We ran PBEsol on HSE06 geometries on the Si–vacancy complex (Si_Ga–V_Ga) in gallium nitride (charge +1, spin 3/2, about C1 symmetry, nucleus: Ga with 4 N at 1.93 to 1.94 Å, 1.94 Å from the atom with the most spin) (remark: a state with opposed spins is lower; the ground state is unsure; the isotropic part lacks core polarization) and found that its A_iso(⁶⁹Ga) is -29.3 MHz and its ⁶⁹Ga anisotropic hyperfine parameter b (A∥ = a + 2b) is 1.11 MHz.
We ran DD-PBE0 on HSE06 geometries on Mg on Zn's site next to interstitial O in InGaZnO4 (space group P2/m) (Ga and Zn ordered in rows, charge +1, spin 1/2, about Cs symmetry, nucleus: Ga with 5 O at 1.87 to 2.14 Å, 4.49 Å from the atom with the most spin, mean of 2 alike) (remark: the isotropic part lacks core polarization) and found that its A_iso(⁶⁹Ga) is -5.44 MHz and its ⁶⁹Ga anisotropic hyperfine parameter b (A∥ = a + 2b) is 0.39 MHz.